Computed values

Ca₂AgSi₃ (Fmmm), point defect Pt_Ag, 1-in-4 replacement by PET-MAD-S 1.6 (machine-learned potential) → ΔE_sub -2.10 eV
VRu₂Zn (Immm) by LDA (VWN) → DOS within ~0.4 eV of E_F 0.832 states/eV per atom
Co₂NiAl₃ (P3m1), point defect Co_Ni[0], 54-atom supercell, elemental reference states by vdW-DF-cx (remark: doubtful: it includes the strain energy of another functional's geometry) → formation energy E_f 0.32 eV
BaCa2Mg2Sn2 (R-3m), Ag substituting for Mg, 1 in 8 by HSE06 → DOS within ~0.4 eV of E_F 0.175 states/eV per atom
BaSnS₃(001) surface (Pnma), t_film = 7.3 Å by PBEsol → calculated direct band gap 1.028 eV
Y₂Pt₄InGa₃ (P4̄m2), point defect Y_Ga[0] (8-fold site), 30-atom supercell, elemental reference states by HSE06 (remark: doubtful: it includes the strain energy of another functional's geometry) → formation energy E_f 0.15 eV
InAl₃P₄ (P4̄m2), point defect In_Al[0] (site 2 of 4), 32-atom supercell, elemental reference states by r2SCAN → formation energy E_f 0.85 eV
VTlF₂, (11-20) film, ~10 Å thick, indexed on the ordered crystal's axes by WC → DOS within ~0.2 eV of E_F 0.366 states/eV per atom, degree of spin polarisation around E_F 58.97 %, largest atomic spin magnetic moment 2.958 μB
HfI₄ (P2/c), point defect Zr_Hf, 8.33% Zr doping by r²SCAN+D3(BJ) → calculated maximum bandgap in the neighbourhood of the Fermi energy 2.248 eV, calculated HOMO-LUMO gap 2.248 eV
Mg₂Pd(101) surface (I4/mcm), t_film = 10.5 Å by PBEsol → work function 3.86 eV
La₂Rh₃Al (R3̄m), point defect Hᵢ[0], calculated in a cell of 24 atoms by OFR2 → DOS within ~0.4 eV of E_F 0.445 states/eV per atom
AlSiP₃(100) surface (Pnma), t_film = 8.8 Å by MS0 (remark: doubtful: the cells may differ in a second way, such as a distortion that only some of them made, so their differences needn't come from the stated change) → E_vac − E_CBM 4.06 eV
Pd₄Pt₄Si (Cm) by SOGGA (remark: doubtful: the cell and its end members may not have kept one structure) → excess enthalpy over a mechanical mixture of I4/mmm Pd₈Si and I4/mmm Pt₈Si -18.26 meV atom⁻¹
Ba₂LaTaO₆ (R3̄), point defect Zr_La, 1-in-4 replacement by OFR2 (remark: doubtful) → total magnetic moment per cell 0.333 μB, largest atomic spin magnetic moment 0.082 μB
FePt₂Cu (Pmmm), point defect Ni_Fe, 1-in-8 replacement by PBEsol → lattice parameter a 3.559 Å, b lattice parameter 3.865 Å, lattice parameter c 3.882 Å, mean dopant-site bond length (CN = 12) 2.661 Å, relative variation of the volume per atom -0.397 %
Hf₂V₃Rh (R3̄m), neutral vanadium-on-rhodium antisite defect, calculated in a cell of 24 atoms by r2SCAN → DOS within ~0.4 eV of E_F 1.203 states/eV per atom
Ir₂MgAl (P4/mmm) by MACE-MPA-0 (machine-learned potential) → Hill-averaged shear modulus G_H 109.0 GPa, Hill Young's modulus E_H 277.5 GPa, elastic stiffness constant C11 354.4 GPa, elastic stiffness constant C12 118.9 GPa, elastic stiffness constant C13 136.4 GPa, elastic stiffness constant C33 337.5 GPa
Mg₂TaN₃ (C2/m), point defect Sn_Ta, 1-in-6 replacement by TM (remark: doubtful: it includes the strain energy of another functional's geometry) → ΔE_sub 5.07 eV
Ga₂Al₅N₇ (Imm2) by HISS → calculated maximum bandgap in the neighbourhood of the Fermi energy 5.069 eV, calculated HOMO-LUMO gap 5.069 eV
Hf₂ZrInC (P4/mmm) by PBEsol → DOS within ~0.4 eV of E_F 0.527 states/eV per atom
K₃TiNb₂O₉ (P3̄m1) by r2SCAN → lattice parameter a 5.620 Å, lattice parameter c 6.885 Å
Nb₂Si(100) surface (I4/mcm), t_film = 12.3 Å by r²SCAN+SOC → work function 3.58 eV
La₂AgSi₃ (P6̄m2) by HISS → DOS within ~0.4 eV of E_F 0.376 states/eV per atom
WMoSSe3 (Pm), sheet, 1 layer by PET-OMAD-S+D3(BJ) (machine-learned potential) → formation energy from the elements -0.58 eV per atom